Relaxed structures from a DFT study of gaseous As(iPr)3; name: triisopropylarsine

They can include metastable forms and fragments. An ion may have rearranged or come apart. Learned potentials proposed many of the starting structures.

The neutral form of As(iPr)3 (1 As, 9 C and 21 H atoms, singlet), relaxed in ωB97X-D3(BJ):
31
pbc="F F F"
As 0.984 -0.01 0.056
C -1.599 -0.35 1.552
C -0.174 -0.887 1.412
C 0.555 -0.878 2.759
H -2.166 -0.96 2.277
H -1.606 0.685 1.927
H -2.151 -0.364 0.602
H -0.231 -1.932 1.062
H 0.684 0.151 3.134
H -0.011 -1.441 3.52
H 1.559 -1.323 2.676
C 1.141 -2.405 -1.5
C 0.474 -1.028 -1.559
C -1.022 -1.139 -1.847
H 2.228 -2.32 -1.344
H 0.972 -2.965 -2.435
H 0.733 -3.016 -0.677
H 0.951 -0.458 -2.374
H -1.195 -1.631 -2.82
H -1.514 -0.154 -1.882
H -1.532 -1.745 -1.082
C 0.34 2.638 0.902
C 0.039 1.691 -0.262
C 0.49 2.296 -1.593
H -0.184 3.601 0.774
H 1.421 2.848 0.964
H 0.032 2.216 1.871
H -1.044 1.5 -0.303
H 1.589 2.389 -1.635
H 0.066 3.306 -1.725
H 0.171 1.688 -2.453

The cation of As(iPr)3 (1 As, 9 C and 21 H atoms, charge +1, doublet), relaxed in ωB97X-D3(BJ):
31
pbc="F F F"
As 0.615 -0.034 -0.015
C -1.674 -0.41 1.663
C -0.244 -0.932 1.484
C 0.605 -0.816 2.754
H -2.169 -1.005 2.446
H -1.686 0.64 1.99
H -2.277 -0.499 0.747
H -0.269 -1.984 1.157
H 0.699 0.228 3.087
H 0.121 -1.382 3.564
H 1.617 -1.226 2.614
C 1.162 -2.424 -1.488
C 0.458 -1.075 -1.645
C -1.029 -1.201 -2.003
H 2.229 -2.308 -1.247
H 1.09 -2.982 -2.433
H 0.692 -3.042 -0.707
H 0.977 -0.471 -2.405
H -1.118 -1.723 -2.969
H -1.525 -0.224 -2.108
H -1.575 -1.797 -1.255
C 0.425 2.651 0.945
C 0.008 1.796 -0.254
C 0.502 2.348 -1.591
H 0.01 3.663 0.829
H 1.52 2.743 1.007
H 0.056 2.248 1.899
H -1.092 1.692 -0.273
H 1.602 2.379 -1.634
H 0.137 3.38 -1.71
H 0.133 1.768 -2.449

The neutral form of As(iPr)2 (1 As, 6 C and 14 H atoms, doublet), relaxed in ωB97X-D3(BJ):
21
pbc="F F F"
As 0.569 1.157 0.385
C -1.708 0.167 -1.164
C -0.272 0.669 -1.333
C -0.202 1.879 -2.268
H -1.758 -0.756 -0.566
H -2.335 0.925 -0.665
H -2.164 -0.048 -2.146
H 0.343 -0.142 -1.761
H 0.834 2.229 -2.403
H -0.61 1.634 -3.263
H -0.788 2.723 -1.865
C 0.944 -0.364 2.773
C 0.338 -0.535 1.377
C 0.941 -1.734 0.642
H 2.03 -0.186 2.712
H 0.497 0.489 3.309
H 0.787 -1.268 3.385
H -0.75 -0.687 1.482
H 0.449 -1.918 -0.326
H 2.016 -1.581 0.449
H 0.839 -2.652 1.246

The cation of As(iPr)2 (1 As, 6 C and 14 H atoms, charge +1, singlet), relaxed in ωB97X-D3(BJ):
21
pbc="F F F"
As 0.968 -0.324 0.065
C 0.267 1.247 -2.004
C -0.29 -0.048 -1.381
C -0.309 -1.225 -2.355
H 0.232 2.103 -1.31
H 1.305 1.122 -2.36
H -0.339 1.514 -2.884
H -1.29 0.142 -0.962
H -0.71 -2.138 -1.891
H -0.946 -0.982 -3.219
H 0.7 -1.448 -2.738
C 0.773 0.903 2.735
C -0.019 0.412 1.534
C -0.542 -1.037 1.617
H 1.601 0.221 2.983
H 1.196 1.9 2.541
H 0.118 0.98 3.616
H -0.808 1.102 1.212
H -1.595 -1.145 1.328
H -0.01 -1.783 0.895
H -0.303 -1.516 2.577

The anion of As(iPr)2 (1 As, 6 C and 14 H atoms, charge -1, singlet), relaxed in ωB97X-D3(BJ):
21
pbc="F F F"
As 0.031 1.304 0.496
C -1.088 -0.259 -1.773
C 0.112 0.606 -1.385
C 0.234 1.802 -2.33
H -1.172 -1.15 -1.13
H -2.023 0.317 -1.654
H -1.025 -0.61 -2.825
H 1.028 -0.003 -1.495
H 1.122 2.41 -2.086
H 0.31 1.488 -3.391
H -0.649 2.458 -2.235
C -0.194 -0.194 2.943
C -0.109 -0.463 1.44
C 1.046 -1.418 1.134
H 0.719 0.321 3.292
H -1.05 0.46 3.179
H -0.3 -1.13 3.527
H -1.053 -0.952 1.133
H 1.101 -1.66 0.06
H 2.007 -0.951 1.412
H 0.951 -2.377 1.687
